First-principles data

formula, space group, system, functional, remark, result
RbNaS (rubidium sodium sulfide), "P4/nmm, No. 129", "(100) slab, film 11.6 angstroms in thickness", sX-LDA, -, calculated band gap 2.25 eV
CaFe₂Si₂ (calcium iron silicide), "I4/mmm, No. 139", -, MACE-MPA-0 (machine-learned potential), -, E_f -0.45 eV atom⁻¹
ordered MgTe₀.₅S₀.₅, "Cm, No. 8", -, r2SCAN, -, average volume per atom 27.6 Å³ per atom
intermetallic TaAu₅, "P4/mmm, No. 123", -, PET-OMAD-S (machine-learned potential), -, minimum optical phonon frequency ω_min at the Γ point (imaginary modes negative) 41.85 1/cm
B₂CV₆, "R3̄, No. 148", -, HSE06, doubtful: it includes the strain energy of another functional's geometry, formation energy referenced to the P3̄m1 phases of CV₂ and BV₂ 7.437 meV per atom
ordered Cd₀.₈₇₅Zn₀.₁₂₅Te, "P3m1, No. 156", "chlorine atom occupying a tellurium lattice site (Cl_Te) (site 3 of 8), 1 of 24 replaced", HSE06, -, calculated largest eigenvalue gap in the neighborhood of the Fermi level 1.176 eV; calculated HOMO-LUMO gap 0.000 eV
intermetallic Sr₂AgZn, "Amm2, No. 38", -, r2SCAN, -, DOS within ~0.2 eV of EF 0.668 states/eV per atom; average vF 4.374 10⁵ m/s
In3SbSe2, I4/mmm, -, HSE06, doubtful, DOS within ~0.4 eV of EF 0.245 states/eV per atom
Cs₂AsPS₆, "Imm2, No. 44", -, PET-MAD-S 1.6 (machine-learned potential), -, average volume per atom 31.6 Å³ per atom
Sn₄GeS₄Se₆, "Cm, No. 8", "isolated sheet, 2-layer", r²SCAN+D3(BJ)-ATM, -, ionization potential 6.35 eV
Ag₂Sr₂TeSBr₂, "Imma, No. 74", -, LDA, doubtful: it includes the strain energy of another functional's geometry, E_f -1.44 eV atom⁻¹
GaS₂ (gallium sulfide), "P1̄, No. 2", "isolated sheet, 2-layer", rVV10, -, cleavage energy Ecl 0.36 J/m^2